F-doped silicon oxide (SiOF) with 7 at.% F (amorphous Si$_{36}$F$_{8}$O$_{68}$ model), reaction Si-O + H2S → Si-SH + H-O of one molecule with one Si-O bond, initial state with the molecule next to one representative site: d(Si–O) = 1.61 Å, ∠Si–O–Si = 168°, attacked Si neighbors 4 O, leaving O neighbors 2 Si by r²SCAN+rVV10 (remark: the glass is a bond-switching model) -> d(Si–O) between the attacked and leaving atoms 1.61 angstrom, separation between the Si under attack and the incoming molecule's S 4.06 angstrom, d(S_molecule–H_transferred) 1.34 angstrom, internuclear distance r from the migrating H to the leaving-group O 4.27 angstrom
reduced-density amorphous SiO$_{2}$, reaction Si-O + NH3 → Si-NH2 + H-O of one molecule with one Si-O bond, IS, molecule beside a single 1.63 Å bond chosen for low E$_{TS}$, 4 O around the attacked Si and 2 Si around the leaving O, whose other bond lies at 125° to this one by r²SCAN+rVV10 (remark: the glass is a bond-switching model) -> d(Si–O) between the attacked and leaving atoms 1.68 angstrom, separation between the Si under attack and the incoming molecule's N 2.00 angstrom, d(N_molecule–H_transferred) 1.02 angstrom, internuclear distance r from the migrating H to the leaving-group O 2.59 angstrom
glassy Zn$_{2}$SiO$_{4}$, reaction Si-O + CH3OH → Si-OCH3 + H-O of one molecule with one Si-O bond, at one 1.66 Å bond picked for a low transition state and for a low product, with the attacked Si bonded to 4 O, and the leaving O to 1 Si and 2 Zn at angles of 125° and 130° to the bond, with the molecule beside it, before it reacts by r²SCAN+rVV10 (remark: a learned potential made the glass; other bonds change too) -> d(Si–O) between the attacked and leaving atoms 1.65 angstrom, separation between the Si under attack and the incoming molecule's O 3.02 angstrom, d(O_molecule–H_transferred) 1.03 angstrom, internuclear distance r from the migrating H to the leaving-group O 2.79 angstrom
borophosphosilicate glass with three B and two P to 14 Si (modelled as Si28B6P4O75), reaction Si-O + HCl → Si-Cl + H-O of one molecule with one Si-O bond, at one 1.61 Å bond picked as typical, with the attacked Si bonded to 4 O, and the leaving O to 2 Si at an angle of 147° to the bond, with the molecule beside it, before it reacts by r²SCAN+rVV10 (remark: the glass is a bond-switching model) -> d(Si–O) between the attacked and leaving atoms 1.61 angstrom, separation between the Si under attack and the incoming molecule's Cl 4.15 angstrom, d(Cl_molecule–H_transferred) 1.31 angstrom, internuclear distance r from the migrating H to the leaving-group O 5.65 angstrom
low-k organosilicate glass (SiCOH) with a 1:3 CH3:Si ratio (Si$_{30}$C$_{10}$O$_{55}$H$_{30}$ supercell), reaction Si-O + HBr → Si-Br + H-O of one molecule with one Si-O bond, reacted configuration for one typical 1.61 Å bond, starting first shell of attacked Si: 4 O, of departing O: 2 Si, starting angle at O 138° by r²SCAN+rVV10 (remark: the glass is a bond-switching model) -> d(Si–O) between the attacked and leaving atoms 2.58 angstrom, separation between the Si under attack and the incoming molecule's Br 2.21 angstrom, d(Br_molecule–H_transferred) 3.26 angstrom, internuclear distance r from the migrating H to the leaving-group O 0.97 angstrom
amorphous Si-O-C network in which 9% of the atoms are C and none are H (model stoichiometry Si$_{42}$C$_{10}$O$_{64}$), reaction Si-O + HBr → Si-Br + H-O of one molecule with one Si-O bond, pre-reaction complex at one representative 1.66 Å Si–O bond, attacked Si coordinated by 3 O and 1 C, leaving O by 2 Si, Si–O–Si angle 129° by r²SCAN+rVV10 (remark: the glass is a bond-switching model) -> d(Si–O) between the attacked and leaving atoms 1.65 angstrom, separation between the Si under attack and the incoming molecule's Br 4.60 angstrom, d(Br_molecule–H_transferred) 1.43 angstrom, internuclear distance r from the migrating H to the leaving-group O 3.34 angstrom